Calculations on Na2SrSnCl6 [R3] with r2SCAN+rVV10 yield a harmonic average of the effective mass of holes over crystal directions of 4.650 m_0.
Calculations on Zn₄Se₃SF₄ [P1] with r2SCAN meta-GGA (remark: doubtful) yield a harmonic average of the effective mass of holes over crystal directions of 1.195 m_0.
Calculations on chalcopyrite AgAlTe₂ with HSE06 hybrid DFT yield an E_form of -0.5 eV per atom.
Calculations on PtSnS₂Te₂ [P3m1] with optPBE-vdW yield an E_form of -0.4 eV per atom.
With HSE06 hybrid DFT, we obtain for Pb₃MgS₃Se [R3m] a crystallographic density D_x of 6.839 g/cm3, a ⟨d_NN⟩ of 2.884 Å, a unit cell dimension a of 4.106 Å, a c of 40.95 Å and an average Mg-site bond length (6 nearest neighbors) of 2.731 Å.
With DFT (PBEsol), we obtain for Bi2S2Te [I4/mmm] a DOS within ~0.2 eV of E_F of 0.316 states/eV per atom.
Calculations on ZrPt₃S₄Se₄ [P3m1] with r2SCAN+D3(BJ) yield an E_form of -0.7 eV per atom.
Calculations on BaAg2PtSi [I4mm] with HSE06 hybrid DFT yield a lowest Γ-point phonon frequency excluding acoustic modes (imaginary reported as negative) of 55.49 1/cm.
Calculations on Sc3Pt2Zn [P4/mmm] with HSE06 hybrid DFT yield a volume per atom of 18 Å^3/atom.
With HSE06 hybrid DFT, we obtain for PbZn₃SSe₃ [Cm] (at the lattice parameters of HgZn₃SSe₃) a calculated E_g of 1.4 eV.
Calculations on HfAuCuIn [F4̄3m] with TPSS (remark: doubtful: it includes the strain energy of another functional's geometry) yield an E_form of -0.3 eV per atom.
With PET-OMAD-S+D3(BJ) (machine-learned potential), we obtain for Rb2HSeI [P21/m] (remark: doubtful: it relaxed to a cell whose proportions differ from the given one's by over 8%) a bulk modulus K of 12 GPa.